Zr₃HfO₈ (I4̄2m, tetragonal), hafnium self-interstitial (Hfᵢ) by r2SCAN with HSE06 band edges (remark: further charges may be stable) -> photoluminescence linewidth at 300 K for recombination of a valence-band hole with the defect in charge state +3 0.57 eV
Hf₃Sr₂O₈ (C2/m, monoclinic), nitrogen at the oxygen position (N_O), Wyckoff site 4i, x = 0.1, y = 0, z = 0.41 by r2SCAN with HSE06 band edges -> emission linewidth at 300 K for electron capture by the 0 charge state 0.70 eV
zinc-blende BeS, copper at the beryllium position (Cu_Be) by r2SCAN with HSE06 band edges (remark: further charges may be stable) -> emission linewidth at 300 K for electron capture by the 0 charge state 0.33 eV
delafossite GaCuO₂, copper on the gallium site (Cu_Ga) by r2SCAN with HSE06 band edges (remark: further charges may be stable) -> emission linewidth at 300 K for electron capture by the 0 charge state 0.41 eV
antiferroelectric ZrPbO₃, iron at the zirconium position (Fe_Zr) by HSE06 -> photoluminescence linewidth at 300 K for recombination of a valence-band hole with the defect in charge state -2 0.66 eV
Ta₃LiO₈ (C2/c, monoclinic), tantalum on the lithium site (Ta_Li) by r2SCAN with HSE06 band edges (remark: further charges may be stable) -> photoluminescence linewidth at 300 K for recombination of a valence-band hole with the defect in charge state +3 0.57 eV
zinc-blende AlN, aluminum self-interstitial (Alᵢ) by r2SCAN with HSE06 band edges (remark: further charges may be stable) -> photoluminescence linewidth at 300 K for recombination of a valence-band hole with the defect in charge state +2 0.39 eV
AgAlGe2O6 (C2/c), Ag vacancy by r2SCAN with HSE06 band edges (remark: further charges may be stable) -> emission linewidth at 300 K for electron capture by the 0 charge state 0.61 eV
zinc-blende ZnS, carbon at the sulfur position (C_S) by r2SCAN with HSE06 band edges -> photoluminescence linewidth at 300 K for recombination of a valence-band hole with the defect in charge state -2 0.37 eV
Ga₄BaO₇ (Pmn2₁, orthorhombic), nickel at the gallium position (Ni_Ga), site multiplicity 4, Wyckoff letter b, coordinates 0.25, 0.19, 0.48 by r2SCAN with HSE06 band edges -> photoluminescence linewidth at 300 K for recombination of a valence-band hole with the defect in charge state -1 0.67 eV
Li₄SeO₅ (C2/c, monoclinic), iron at the lithium position (Fe_Li), 8f lattice site located at 0.2, 0.34, 0.15 by r2SCAN with HSE06 band edges (remark: further charges may be stable) -> emission linewidth at 300 K for electron capture by the +2 charge state 0.61 eV
InMg₂LiSe₄ (Pmn2₁, orthorhombic), zinc at the indium position (Zn_In) by r2SCAN+rVV10 with HSE06 band edges (remark: further charges may be stable) -> emission linewidth at 300 K for electron capture by the 0 charge state 0.47 eV
BiPO₄ (P2₁/m, monoclinic), tin at the bismuth position (Sn_Bi) by r2SCAN with HSE06 band edges (remark: further charges may be stable) -> emission linewidth at 300 K for electron capture by the 0 charge state 0.74 eV
ZnInGaO4 (R3m), Bi on Zn's site by HSE06 (remark: further charges may be stable) -> emission linewidth at 300 K for electron capture by the +2 charge state 0.59 eV
BaGa2Ge2O8 (P21/c), Co on Ga's site, site 4e at 0.43 0.08 0.73 by r2SCAN with HSE06 band edges (remark: further charges may be stable) -> emission linewidth at 300 K for electron capture by the +1 charge state 0.65 eV
zinc-blende MgSe, lithium at the magnesium position (Li_Mg) by r2SCAN+rVV10 with HSE06 band edges (remark: further charges may be stable) -> emission linewidth at 300 K for electron capture by the 0 charge state 0.48 eV